Compound	Symmetry	Case	Method	Remark	Result
MnPt4Fe5	P4/m	-	N12	-	density of states within about 0.4 eV of the Fermi level 0.988 states/eV per atom; spin polarisation near the Fermi level -36.64 %; largest spin moment on one atom 3.255 μB
ordered FeAsTe₀.₇₅Se₀.₂₅	P1	-	r2SCAN	-	density 7.826 g/cm³; mean distance to the nearest neighbour 2.383 Å; lattice constant a 6.046 Å; lattice constant b 6.139 Å; lattice constant c 6.164 Å; mean distance from Te to its 4 nearest neighbours 2.584 Å
V₃RuTe₆	R3̄	-	PBEsol	not the ground state	net magnetic moment 0.5 μB/atom
HoIn₃	Pm3̄m	-	r2SCAN	-	net magnetic moment 1.0 μB/atom
Ti₄CoZn₃	P4/mmm	(110) face, 6.4 Å film	PBEsol	-	work function 4.3 eV
Ag₂HgSiSe₃Te	Cm	-	optPBE-vdW	-	theoretical gap between filled and empty levels 0.000 eV
Cd₅HgS₂Se₄	P1	-	r2SCAN	-	density 5.682 g/cm³; mean distance to the nearest neighbour 2.587 Å; lattice constant a 7.421 Å; lattice constant b 7.423 Å; lattice constant c 7.424 Å; mean distance from Cd to its 4 nearest neighbours 2.624 Å
In₂BiSbS₄	P2/m	-	MACE-MPA-0 (machine-learned potential)	-	volume 26 Å³/atom
Rb₂MnHgCl₆	R3̄	-	r2SCAN	not the ground state	mean electron effective mass 0.34 m_e
EuZnCuGa₂	I2₁2₁2₁	-	HISS	-	net magnetic moment 1.4 μB/atom
Ni₃Fe	P4/nmm	(100) face, 4.9 Å film	HSE06	-	theoretical band gap 0.0 eV
ScPtAl	Pnma	(001) surface, 11.3 Å film	PBEsol	-	density of states within about 0.2 eV of the Fermi level 0.623 states/eV per atom